Computed values

HSE06 predicts that a (100)-oriented Hf2Au2In surface [No. 136] (11.2 Å thick film) has a work function Φ of 4.28 eV.
HSEsol predicts that the (001) surface of Cs2Po5 [C2/m] (10.6 Å film) (remark: doubtful: it includes the strain energy of another functional's geometry) has a specific surface energy of 0.16 J/m^2.